DFT results

Compound, Space group, Case, Theory, Remark, Result
Li2Zr3Sn3N (lithium zirconium tin nitride), #193, -, PBEsol, -, shear modulus 56 GPa; Young's modulus 140 GPa
AgAlHfSe4 (silver aluminum hafnium selenide), #91, (110) facet, r2SCAN, -, surface energy 0.4 J/m²
Cd5Hg5Te2S8, #82, -, r2SCAN+rVV10, -, volume 27 Å³ per atom
Fe5Co4Si (iron cobalt silicide), #65, (131) facet, r2SCAN, -, surface energy 2.7 J/m²
Zn2As2O7 (zinc pyroarsenate), #15, -, r2SCAN, -, shear modulus 37 GPa; Young's modulus 96 GPa
NaSiSe2, P-1, (101) surface, r2SCAN+rVV10, -, surface energy 0.3 J/m²
ScTi9N9 (scandium titanium nitride), #2, -, r2SCAN, -, density 5.19 g/cm³; energy above competing phases 18 meV/atom; cohesive energy 6.60 eV/atom; states at Fermi level 0.40 per eV per atom
Ag3Mg2TaO6 (silver magnesium tantalum oxide), #12, -, HSE06, -, computed least direct gap 2.93 eV; computed band gap with spin-orbit coupling 2.91 eV
CrFe2Co4Pt9, P4/mmm, (113) surface, r2SCAN, -, surface energy 1.9 J/m²
KGe2SiP3, #26, -, r2SCAN, -, formation energy -0.3 eV per atom
ZnTa27WSi8N40, R3m, -, r2SCAN, with most of the surface rearranged, flatness of the equilibrium shape 21.34; share of the equilibrium shape on its main form of face 92 %; mean surface energy of the equilibrium shape 0.33 J/m²; sphericity of the equilibrium shape 0.29
LaYPd5Si2 (lanthanum yttrium palladium silicide), #123, (113) facet, r2SCAN, -, surface energy 1.4 J/m²
Sr4Hf3O10, I4/mmm, -, HSE06, -, computed band gap 5.3 eV
intermetallic TiAuAl2, #123, -, r2SCAN, -, density 7.89 g/cm³; energy above competing phases -22 meV/atom; cohesive energy 4.36 eV/atom; states at Fermi level 0.44 per eV per atom
SrCa2Pb4S7 (strontium calcium lead sulfide), #1, -, HSE06, -, computed band gap 2.4 eV
ordered Co3Ge0.4Si0.6 (115) surface, #123, -, r2SCAN, -, adsorption energy of O by r2SCAN -0.46 eV